Computed values

| Formula | Case | Functional | Remark | Contrib. of named motion to band [%] |
|---|---|---|---|---|
| α-cristobalite SiO2(101) with 4.9 single silanols per nm² | band of the bend of OH bonded to Si (mixed with the Si-O stretch of OH bonded to Si; motion of the slab's own bonds; 3 modes per cell) at the reacting site after the step Ga-O-H* + HfCl4 → Ga-O-HfCl3* + HCl (earlier: GaMe3 binds at O-H and loses Me as CH4, then H2O replaces the grafted group's Me with OH, releasing CH4 (twice)), 1.6 nm² cell | r2SCAN+rVV10 | the product may have lower forms | 56 |